Simulation summary

Q: What does r2SCAN+rVV10 give for C14H12N2O3S (space group No. 2)?
A: The effective electron mass at 27° to the [10−1] direction is 2.1 m₀, the effective electron mass at 21° to the [101] direction is 3.5 m₀ and the electron effective mass at 12° from the normal to the ac plane is 5.0 m₀.

Q: What does r2SCAN give for NaSc2PaO6 (space group No. 146)?
A: The conduction-band effective mass parallel to the ab plane is 37 m₀ and the me*[001] is 30 m₀.

Q: What does r2SCAN+rVV10 give for C14H10O6U (space group C2/m)?
A: The me*[001] is 14 m₀.

Q: What does r2SCAN+U give for NiTa2Te2O10 (space group P-1)?
A: The effective electron mass at 9° to the [01−1] direction is 0.62 m₀, the effective electron mass at 5° to the [011] direction is 2.6 m₀ and the electron eff. mass (11° off the (100) normal) is 5.8 m₀.

Task: estimate the r2SCAN result for LaGaO3 (lanthanum gallate) (space group No. 140).
Answer: conduction-band effective mass parallel to the ab plane 0.65 m₀ and me*[001] 0.74 m₀

Q: What does r2SCAN give for NiMo2Re2S8 (space group Imm2)?
A: The me*[001] is 1.5 m₀, the effective mass of electrons along the crystallographic b axis is 2.7 m₀ and the me* along a is 2.8 m₀.

Task: estimate the r2SCAN+rVV10 result for TlAgPaTe3 (space group Cmcm).
Answer: me* along a 2.5 m₀, effective mass of electrons along the crystallographic b axis 4.0 m₀ and me*[001] 9.6 m₀

Q: What does r2SCAN give for KNd2NbO6 (space group C2/m)?
A: The effective mass of electrons along the crystallographic b axis is 1.1 m₀, the effective electron mass at 3° to the [10−1] direction is 1.6 m₀ and the effective electron mass at 24° to the [101] direction is 5.2 m₀.

Q: What does r2SCAN+rVV10 give for K2CdHfSe4 (space group P2/m)?
A: The effective mass of electrons along the crystallographic b axis is 0.22 m₀ and the me* along [101] is 1.2 m₀.

Q: What does r2SCAN+U give for K2NaUCl6 (space group No. 14)?
A: The electron effective mass at 11° from c* is 37 m₀ and the effective mass of electrons along the crystallographic b axis is 46 m₀.

Q: What does r2SCAN+rVV10 give for SrPdTe (space group No. 194)?
A: The conduction-band effective mass parallel to the ab plane is 0.040 m₀ and the me*[001] is 0.60 m₀.

Q: What does r2SCAN give for Na3H2I (space group No. 71)?
A: The me* along a is 0.42 m₀, the effective mass of electrons along the crystallographic b axis is 0.46 m₀ and the me*[001] is 0.57 m₀.